Crystal  Space group  System  Functional  Remark  Result
niobium subnitride  P-31m  F(i) migration, parallel to the (001) plane, where diffusion is fastest, p(F2) = 1 bar, dilute limit, compound formation neglected  r2SCAN+rVV10 + harmonic transition-state theory on rescaled r2SCAN geometries and vibrations  not checked against measurements; one hop wasn't confirmed by a DFT saddle, so a barrier may be higher; beyond the dilute limit, so only a formal value  log10 P (permeability in atoms/m/s, T = 100 °C) 21.0; log10 P (permeability in atoms/m/s, T = 400 °C) 19.4; log10 P (permeability in atoms/m/s, T = 800 °C) 18.8
ditantalum carbide  P-3m1  vacancy-mediated migration of chromium, on the Ta sublattice, in a pair with one Ta vacancy  RPBE on r2SCAN geometries  not checked against measurements; activation energies built on it missed their lab check  barrier to migration parallel to the (001) plane 3.00 eV; upper bound on the barrier to 3D long-range migration, E_m 4.52 eV; E_saddle,max (solute hops) − E_min (solute–vacancy pair) 2.68 eV